DFT results

Compound & Symmetry & System & Method & Remark & Result \\
\hline
4H-SiC & P63mc & O on C's site next to interstitial O, 4H polytype, charge +1, spin 1/2, on the hexagonal site of C, about Cs symmetry & DD-PBE0 on HSE06 geometries & this charge is never the stable one & combined contribution of all carbon atoms to the net spin magnetisation 0.21 electrons; combined contribution of all oxygen atoms to the net spin magnetisation 0.11 electrons; combined contribution of all silicon atoms to the net spin magnetisation 0.67 electrons \\
aqueous conversion of [Ge(C2H3O2)(OH)3(H2O)] (trigonal bipyramidal, singlet, ligand bound by 1 carboxyl O) to [Ge(C2H4O2)(OH)4] (trigonal bipyramidal, singlet, ligand bound by 1 carboxyl O, protonated at carboxyl O) & - & balanced by liquid water; ligand, in any protonation state: acetate & LC-ωPBE-D3(BJ)/SMD//B3LYP-D4 with no outer waters & not checked against measurements & standard-state Gibbs free energy change (25 °C) 0.6 kJ/mol \\
alpha-Al2O3 & - & substitutional P impurity at the O site, net charge -1 e & r2SCAN & - & P–Al distance to the 2 nearest Al neighbors 2.08 Å; P–Al bond-stretching stiffness for each of the 2 Al atoms closest to P 20.1 eV/Å²; 3rd to 4th shortest P–Al interatomic distance 2.16 Å; spring constant for stretching between phosphorus and the 3rd to 4th closest aluminum atoms 14.5 eV/Å² \\
F interstitial at the coincidence-lattice interface between Al3Sc(111) and Ti-terminated TiN(111) & - & 1 solute per 0.87 nm², 1:4 surface unit cell match, twist angle 0°, TiN strain -3.4% and -3.4% & r2SCAN & this method missed its lab check; an idealized interface, with no sites tried inside the TiN; the conductor would break within itself first & Rice-Wang change in work of separation per solute atom, solute on the TiN fracture surface (negative if embrittling) -2.65 eV; change in Griffith work of interfacial separation due to the solute, per unit area, solute on the TiN free surface after cleavage -0.49 J/m2 \\